Simulation summary

Q: What does rev-vdW-DF2 give for Ti2Cl3Br3 (Amm2)?
A: The strong optical absorption onset E$_{onset}$ at 10 μm⁻¹ is 0.836 eV, the 589 nm reflectivity is 16.38 %, the n at 589 nm is 2.336, the extinction coefficient k at 589 nm is 0.214, the n at 193 nm is 1.627 and the extinction coefficient k at 193 nm is 1.143.

Q: What does HSE give for CdZn3O4 (R-3m) (+1% biaxial strain in the (0001) plane)?
A: The strong optical absorption onset E$_{onset}$ at 10 μm⁻¹ is 3.618 eV, the 589 nm reflectivity is 13.86 %, the n at 589 nm is 2.186, the extinction coefficient k at 589 nm is 0.001, the n at 193 nm is 2.217 and the extinction coefficient k at 193 nm is 0.679.

Task: estimate the GGA-PBEsol result for HfTiFe$_3$Sb$_2$ (R3m) (on the lattice of HfTiFe3As2).
Answer: strong optical absorption onset E$_{onset}$ at 10 μm⁻¹ 1.115 eV, 589 nm reflectivity 53.26 %, n at 589 nm 4.611, extinction coefficient k at 589 nm 2.825, n at 193 nm 1.950 and extinction coefficient k at 193 nm 2.239

Task: estimate the HSE result for GaAlSTeSe (P1) (-0.5% biaxial strain in the (100) plane).
Answer: strong optical absorption onset E$_{onset}$ at 10 μm⁻¹ 3.372 eV, 589 nm reflectivity 20.87 %, n at 589 nm 2.682, extinction coefficient k at 589 nm 0.000, n at 193 nm 2.447 and extinction coefficient k at 193 nm 2.229